PBEsol predicts that the band of the O-H stretch of hydrogen-bonded OH bonded to two Al (the higher in wavenumber of 2 such; one mode per cell) at the reacting site after the step O-H* + Hf(MeCp)2Me(OMe) → O-Hf(MeCp)2(OMe)* + CH4 on α-Al$_2$O$_3$(0001) (hydroxylated, bridging OH: 15.3 nm⁻²) (lateral cell size 1.4 nm²) (remark: such values missed their lab check in r2SCAN+rVV10; the product may have lower forms) has a harmonic wavenumber of 3519 cm-1. LAK on r²SCAN geometries gives an O atom (bonded to 2 Ga and 1 Zn; 2.97 Å from the defect) at interstitial H (charge -1; as H on metal; nearest metals Zn at 1.7 Å, Zn at 2.1 Å, Ga at 2.5 Å, In at 3.2 Å and Zn at 3.4 Å) in amorphous In-Ga-Zn-O (In:Ga:Zn = 1:3:2) (remark: such values missed their lab check; a learned potential made the glass; usually not the lowest form at this charge) a quadrupole coupling C_Q of ¹⁷O of 4.16 MHz. transition-state theory on optB88-vdW//r²SCAN+rVV10 gives the reaction MoO2Cl2 → MoOCl2* + O* at a full inhibitor layer of butanal (bound by butanal → C4H7O* + ½ H2; 4.0 per nm²) on clean tungsten (110) surface (at a gas pressure of 10 Pa, in a 1.48 nm² simulation cell) (remark: not checked against measurements; the inhibitors move aside, over an unknown barrier; the product can fall back, so it assumes a further step that takes 1 s; with estimated vibrations) a log10 of the net rate per site in s⁻¹, ignoring competing reactions (250 °C) of 3.6, a log10 of the net rate per site in s⁻¹, ignoring competing reactions (400 °C) of -0.3 and a log10 of the net rate per site in s⁻¹, ignoring competing reactions (550 °C) of -2.8. r²SCAN-D4/SMD//B3LYP-D4 with 12 explicit outer waters gives the reaction [Ru(H$_2$O)$_6$]³⁺ + C$_6$H$_4$N$_3$⁻ ⇌ [Ru(C$_6$H$_5$N$_3$)(OH)(H$_2$O)$_4$]²⁺ + H$_2$O in aqueous solution (ligand, in any protonation state: benzotriazole) (remark: the same calculation in ωB97M-V/SMD missed its lab check; the method's mean absolute error on like measurements is 1.9 log units) a log10 of the binding constant at 25 °C of 15.9. r²SCAN + transition-state theory predicts that interstitial H in amorphous In-Ga-Zn oxide (In:Ga:Zn = 1:4:1) (174-atom sample no. 7) (remark: a learned potential made the glass; the activation energy is too high, to judge by measurements) has a log10 of the defect's diffusivity in cm²/s (at 100 °C, Fermi level at the conduction band minimum, with trapping at charge -1) of -18.3, a log10 of the defect's diffusivity in cm²/s (at 200 °C, Fermi level at the conduction band minimum, with trapping at charge -1) of -14.8, a log10 of the defect's diffusivity in cm²/s (at 300 °C, Fermi level at the conduction band minimum, with trapping at charge -1) of -12.6 and a log10 of the defect's diffusivity in cm²/s (at 400 °C, Fermi level at the conduction band minimum, with trapping at charge -1) of -11.0. r²SCAN-D4//ωB97X-D3(BJ) predicts that the gas-phase dissociative electron attachment e⁻ + Nb(NtBu)F2 → Nb(NtBu)F⁻ + F (remark: not checked against measurements; a ground state's spin is unsure) has a thermochemical threshold energy at 0 K of 5.25 eV. HISS gives interstitial O in non-crystalline In-Zn oxide of metal ratio In:Zn = 1:3 (at a site where it rests at charge 0 as a peroxide ion, with O bonded to Zn at 2.00 Å, Zn at 2.08 Å, Zn at 2.22 Å, and O bonded to Zn at 2.04 Å, In at 2.13 Å, Zn at 2.13 Å) (remark: a learned potential made the glass; not checked against measurements, and a related check on crystals missed; a single hole may be bound too weakly; one site in one model; a lower form of another sort isn't counted) an effective correlation energy U of -0.57 eV. r²SCAN with semicore states gives an O atom (bonded to 4 In at 2.10 to 2.27 Å) in non-crystalline In$_2$O$_3$ (pristine, quenched model 3) (remark: such values missed their lab check; a learned potential made the glass) a quadrupole coupling C_Q of ¹⁷O of 2.22 MHz. rev-vdW-DF2 predicts that Al(N(CH$_3$)$_2$)2(Me-amd)* → Al(N(CH$_3$)$_2$)2* + Me-amd* on the Al/Sc-terminated Al$_3$Sc(111) surface (Me-amd: N,N'-dimethylacetamidinate) (remark: this method puts whole depositions too far uphill) has a reaction energy (each species adsorbed separately) of -0.31 eV. PBEsol gives anatase TiO$_2$:Ge (2 Ge_Ti per 8 f.u.) (single SQS, relaxed to zero stress, space group C2/m, ideal anatase axes with a ≤ b, single domain at 0 K and constant strain) (remark: the same calculation in r2SCAN+rVV10 missed its lab check) a mean static permittivity of 32.1, a static permittivity along a of 35.3, a static permittivity along b of 37.8 and a static permittivity along c of 23.1. a collision-limit estimate on PBE0-D3(BJ) predicts that the gas-phase reaction Cu(hfac)(thf) → Cu(hfac) + THF (hfac: hexafluoroacetylacetonato, thf: tetrahydrofuran) (remark: not checked against measurements) has a log10 of an upper bound on the high-pressure rate constant in s⁻¹ (200 °C) of 6.7, a log10 of an upper bound on the high-pressure rate constant in s⁻¹ (300 °C) of 8.8 and a log10 of an upper bound on the high-pressure rate constant in s⁻¹ (400 °C) of 10.2. transition-state theory on optB88-vdW//r²SCAN+rVV10 predicts that the reaction MoCl5 → MoCl5* (between the inhibitors) at a full inhibitor layer of butanal (bound by butanal → C4H7O* + ½ H2; 3.8 per nm²) on clean ruthenium (0001) surface (at a gas pressure of 10 Pa, in a 1.57 nm² simulation cell) (remark: not checked against measurements; from a constrained structure, not a true saddle; the adsorbed precursor is ionized, so this holds only at about one per cell; the product can fall back, so it assumes a further step that takes 1 s; the top may be a constrained point on the way into the layer; with estimated vibrations) has a log10 of the net rate per site in s⁻¹, ignoring competing reactions (250 °C) of 3.7, a log10 of the net rate per site in s⁻¹, ignoring competing reactions (400 °C) of -0.2 and a log10 of the net rate per site in s⁻¹, ignoring competing reactions (550 °C) of -2.7. rev-vdW-DF2//r²SCAN+rVV10 predicts that the reaction Si-H* + EtOH → Si-OEt* + H2 (EtOH = ethanol) on Si(100)-2×1:H, with a single H on every dimer atom (lateral cell area: 1.18 nm²) (remark: r2SCAN+rVV10 missed its lab check on barriers) has an activation barrier (from the adsorbed state) of 1.35 eV and a transition-state energy (relative to the separated reactants) of 1.05 eV. HSE06 on r²SCAN+rVV10 geometries predicts that Hf$_{0.5}$Zr$_{0.5}$O$_2$:Gd,Ge (P21/c monoclinic), Gd on 6.25% and Ge on 3.12% of cation sites, compensating vacancies on 1.56% of O sites (zero external stress, random alloy modelled by one Zr$_{15}$Hf$_{14}$Gd$_2$GeO$_{63}$ SQS) (remark: not checked against measurements; 4f levels left out) has a calculated band gap (counting any defect levels) of 5.32 eV. LC-ωPBE-D3(BJ)/SMD//B3LYP-D4 predicts that the solution-phase reaction SiHF(GeH$_3$)$_2$ + H$_2$O → SiHF(OH)(GeH$_3$) + GeH$_4$ (solvent: water) (undissociated solutes at 1 mol L⁻¹ in pure water, no explicit solvent molecules) (remark: checked against only a few measurements) has a Gibbs energy of reaction at 25 °C of -88.2 kJ/mol. rev-vdW-DF2//r²SCAN+rVV10 gives the removal of one surface atom as Ti(g) on initially bare TiN(100) after substitution of 2.8 N/nm² by O (lateral cell area of 0.71 nm²) (remark: not checked against measurements; an upper bound) a removal energy (at the easiest site found, with any ligands taken from the surface) of 7.94 eV. rev-vdW-DF2 gives the band of the bend of OH bonded to Si (mixed with the motion of the slab's own bonds; Si-O stretch of OH bonded to Si; 2 modes per cell) at the reacting site before the step O-H* + Hf(MeCp)2Me(OMe) → O-Hf(MeCp)2(OMe)* + CH4 on hydroxylated α-cristobalite SiO$_2$(101) (single silanols, 4.9 OH/nm²) (lateral cell size 1.6 nm²) (remark: such values missed their lab check in r2SCAN+rVV10) a harmonic wavenumber (intensity-weighted mean) of 976 cm-1. LDA predicts that polar orthorhombic Hf$_{0.25}$Zr$_{0.75}$O$_2$ (space group 29) with cation-site Ca at 3.12% and compensating O vacancies on 1.56% of the O sublattice (zero external stress, random alloy modelled by one Zr$_{24}$Hf$_7$CaO$_{63}$ SQS) (remark: not checked against measurements) has a lattice constant a of 5.207 Å, a lattice constant b of 5.011 Å and a lattice constant c of 5.043 Å. PW6B95-D3(BJ)//ωB97X-D3(BJ) predicts that an intermediate in the gas-phase ligand-exchange reaction Zn(C$_2$H$_5$)$_2$ + Al(CH$_3$)$_3$ → Zn(C$_2$H$_5$)(CH$_3$) + Al(C$_2$H$_5$)(CH$_3$)$_2$ (off-path singlet with both the original and the newly formed bonds) (remark: not checked against measurements) has an enthalpy at 298 K relative to the separated reactants of -51.0 kJ/mol. r2SCAN gives a Zn atom (bonded to 4 O; 3.85 Å from the defect) at interstitial H (charge -1; as a hydroxyl; nearest metals Zn at 2.4 Å, Ga at 2.4 Å, Ga at 2.9 Å, Ga at 3.1 Å and Ga at 3.6 Å) in a-GaZnO (Ga:Zn = 5:1) (remark: not checked against measurements; a learned potential made the glass; metals trap two of the electrons, and in HSE06 such forms are almost never as stable as charge +1; includes a lasting rearrangement of the glass; without the cell's charged background, about 0.2 eV higher per unit of positive charge; with the core hole its sign may differ) an initial-state Zn 1s binding-energy shift (relative to its element's mean in the defect-free film) of 0.28 eV and an initial-state Zn 1s binding-energy shift (relative to the same atom without the defect) of 0.30 eV. PBEsol predicts that L21 Rh$_2$CuSn (r2SCAN-relaxed structure) has a ballistic conductance per area (across the (001) plane) of 0.581 ×10¹⁵ S/m², a ballistic conductance per area (across the (110) plane) of 0.532 ×10¹⁵ S/m² and a ballistic conductance per area (across the (111) plane) of 0.551 ×10¹⁵ S/m². r²SCAN+rVV10 gives HfO$_2$ with the monoclinic P21/c structure and 12.5% cationic substitution by Ti (coherent with the (111) plane of the polar phase at -2% biaxial strain, in its own most stable orientation, one SQS supercell (Hf$_{28}$Ti$_4$O$_{64}$)) (remark: the monoclinic phase is strongly distorted) an effective coordination number of Ti of 5.4, a mean bond length of Ti of 1.971 Å, an effective coordination number of Hf of 6.4, a mean bond length of Hf of 2.102 Å, an effective coordination number of O of 3.2 and a mean bond length of O of 2.088 Å. RPBE//rev-vdW-DF2 predicts that an adlayer of (CH$_3$)$_3$CN on the Si termination of TaSi$_2$(10-12) (simulation cell of 2.04 nm² in the surface plane) (remark: not checked against measurements; the surface itself rearranges; a forced packing, past saturation; may be far too high, as forms that rebuild the surface were set aside) has a mean formation energy per adsorbate (4.9 per nm², against CH4(g), NH3(g) and H2(g)) of 5.43 eV. HSE06 ΔSCF on r²SCAN geometries gives an In atom (neighbours O at 2.02, 2.06 and 2.06 Å; H at 1.79 Å; nearest metal Ga at 3.16 Å; 1.79 Å from the defect) at an O vacancy holding two H (charge 0; as two H on metals; the missing O was bonded to 1 In, 1 Ga and 2 Zn; nearest metals In at 1.9 Å, Zn at 2.4 Å, Zn at 2.4 Å, Ga at 2.7 Å and Zn at 3.4 Å) in amorphous In-Ga-Zn oxide (In:Ga:Zn = 1:1:2) (remark: not checked against measurements; a learned potential made the glass; includes a lasting rearrangement of the glass) a core-level In 3d binding-energy shift (relative to its element's mean in the defect-free film) of 0.67 eV.